Simulation summary

formula; symmetry; theory; result
orthorhombic SrZnO2; #62; DFT (r2SCAN); "elongation of the Wulff shape 1.01; flatness of the Wulff construction 1.01; percentage of total facet area from the dominant form in the equilibrium morphology 38 %; average surface energy γ_avg of the Wulff particle 0.93 J m⁻²; 5 nm particle formation energy -2.217 eV/atom; particle sphericity from the Wulff construction 0.906"
Hf4N5; I4/m; DFT (r2SCAN); "elongation of the Wulff shape 1.01; flatness of the Wulff construction 1; percentage of total facet area from the dominant form in the equilibrium morphology 61.1 %; average surface energy γ_avg of the Wulff particle 1.43 J m⁻²; 5 nm particle formation energy -1.693 eV/atom; particle sphericity from the Wulff construction 0.83"
scheelite HfGeO4; -; DFT (r2SCAN); "elongation of the Wulff shape 1; flatness of the Wulff construction 1.29; percentage of total facet area from the dominant form in the equilibrium morphology 22 %; average surface energy γ_avg of the Wulff particle 1.52 J m⁻²; 5 nm particle formation energy -2.703 eV/atom; particle sphericity from the Wulff construction 0.94"
tetragonal Hg2Cd2ZnTe5; #119; r2SCAN+rVV10; "elongation of the Wulff shape 1; flatness of the Wulff construction 1.436; percentage of total facet area from the dominant form in the equilibrium morphology 38 %; average surface energy γ_avg of the Wulff particle 0.30 J m⁻²; 5 nm particle formation energy -0.282 eV/atom; particle sphericity from the Wulff construction 0.89"
Sc5SiSe4; I4/m; DFT (r2SCAN); "elongation of the Wulff shape 1; flatness of the Wulff construction 1.01; percentage of total facet area from the dominant form in the equilibrium morphology 50 %; average surface energy γ_avg of the Wulff particle 0.63 J m⁻²; 5 nm particle formation energy -1.551 eV/atom; particle sphericity from the Wulff construction 0.84"
tetragonal La4Bi2O; #139; r2SCAN+rVV10; "elongation of the Wulff shape 1; flatness of the Wulff construction 1.365; average surface energy γ_avg of the Wulff particle 0.73 J m⁻²; 5 nm particle formation energy -1.430 eV/atom"
trigonal La2ZrN3; #164; DFT (r2SCAN); "elongation of the Wulff shape 1.05; flatness of the Wulff construction 1; percentage of total facet area from the dominant form in the equilibrium morphology 100 %; average surface energy γ_avg of the Wulff particle 0.76 J m⁻²; 5 nm particle formation energy -1.521 eV/atom; particle sphericity from the Wulff construction 0.81"
tetragonal Na2NiH4; #139; DFT (r2SCAN); "elongation of the Wulff shape 1; flatness of the Wulff construction 2.41; percentage of total facet area from the dominant form in the equilibrium morphology 53 %; average surface energy γ_avg of the Wulff particle 0.35 J m⁻²; 5 nm particle formation energy -0.215 eV/atom"
BaZnGa; Imm2; r2SCAN+rVV10; "elongation of the Wulff shape 1.44; flatness of the Wulff construction 1.01; percentage of total facet area from the dominant form in the equilibrium morphology 57 %; average surface energy γ_avg of the Wulff particle 0.63 J m⁻²; 5 nm particle formation energy -0.245 eV/atom; particle sphericity from the Wulff construction 0.88"
Sr2InOsO6; P21/c; DFT (r2SCAN); "elongation of the Wulff shape 1.06; flatness of the Wulff construction 1; percentage of total facet area from the dominant form in the equilibrium morphology 25 %; average surface energy γ_avg of the Wulff particle 1.266 J m⁻²; 5 nm particle formation energy -2.100 eV/atom; particle sphericity from the Wulff construction 0.94"
stannite Cu2CdSiTe4; -; r2SCAN+rVV10; "elongation of the Wulff shape 1; flatness of the Wulff construction 1.25; percentage of total facet area from the dominant form in the equilibrium morphology 42 %; average surface energy γ_avg of the Wulff particle 0.53 J m⁻²; 5 nm particle formation energy -0.089 eV/atom; particle sphericity from the Wulff construction 0.946"
Pd3As; I-4; DFT (r2SCAN); "elongation of the Wulff shape 1.21; flatness of the Wulff construction 1; percentage of total facet area from the dominant form in the equilibrium morphology 43 %; average surface energy γ_avg of the Wulff particle 1.13 J m⁻²; 5 nm particle formation energy -0.231 eV/atom; particle sphericity from the Wulff construction 0.94"
Hf4BN3; Pm-3m; DFT (r2SCAN); "elongation of the Wulff shape 1; flatness of the Wulff construction 1; percentage of total facet area from the dominant form in the equilibrium morphology 100 %; average surface energy γ_avg of the Wulff particle 1.68 J m⁻²; 5 nm particle formation energy -1.477 eV/atom; particle sphericity from the Wulff construction 0.81"
tetragonal SrRuO4; #88; DFT (r2SCAN); "elongation of the Wulff shape 1; flatness of the Wulff construction 1.34; percentage of total facet area from the dominant form in the equilibrium morphology 54 %; average surface energy γ_avg of the Wulff particle 0.539 J m⁻²; 5 nm particle formation energy -1.745 eV/atom; particle sphericity from the Wulff construction 0.90"
hexagonal Sc4AlN3; #194; DFT (r2SCAN); "elongation of the Wulff shape 1.37; flatness of the Wulff construction 1; percentage of total facet area from the dominant form in the equilibrium morphology 57 %; average surface energy γ_avg of the Wulff particle 1.649 J m⁻²; 5 nm particle formation energy -1.545 eV/atom; particle sphericity from the Wulff construction 0.91"
orthorhombic InSbO4; #65; DFT (r2SCAN); "elongation of the Wulff shape 1.25; flatness of the Wulff construction 2.03; percentage of total facet area from the dominant form in the equilibrium morphology 48 %; average surface energy γ_avg of the Wulff particle 1.127 J m⁻²; 5 nm particle formation energy -1.573 eV/atom; particle sphericity from the Wulff construction 0.82"